Calculated properties

SevenNet-l3i5 (machine-learned potential) gives a neutral In vacancy in ScTi2InC in P4/mmm (30-atom cell, from the pure elements) an E_f of 2.2 eV.

r2SCAN+D3(BJ) predicts that a neutral O monovacancy (VO) (next to 2 Cd and 4 Mg) in MgCdZnO3 in P2/m (relative to the pure elements, supercell of 24 atoms) has an E_f of 4.6 eV.

r2SCAN+D3(BJ) gives a neutral Ti vacancy in CaIn2TiO6 in R3 (40-atom cell, from the pure elements) an E_f of 16.5 eV.

r²SCAN predicts that a neutral Ba monovacancy (VBa) (19-fold site) in Ba2PdAuAl4 in Amm2 (relative to the pure elements, supercell of 32 atoms) has an E_f of 2.5 eV.

HSE06+D3(BJ) gives a neutral Te-on-Ga antisite (site 6 of 8) in Ga8TeSe5S2 in P1 (32-atom cell, from the pure elements) (remark: doubtful: it includes the strain energy of another functional's geometry) an E_f of 2.9 eV.

r2SCAN+D3(BJ) predicts that a neutral Ag monovacancy (VAg) (site 2 of 4) in Sr3MgAg8 in Cm (relative to the pure elements, supercell of 36 atoms) (remark: doubtful: it includes the strain energy of another functional's geometry) has an E_f of 1.0 eV.

LDA gives a neutral Te monovacancy (VTe) (site 2 of 3) in CdZn3STe3 in Pm (relative to the pure elements, supercell of 32 atoms) (remark: doubtful: it includes the strain energy of another functional's geometry) an E_f of 4.2 eV.

HSE predicts that a neutral Ca vacancy in CaYZn4 in Immm (24-atom cell, from the pure elements) (remark: doubtful: it includes the strain energy of another functional's geometry) has an E_f of 2.5 eV.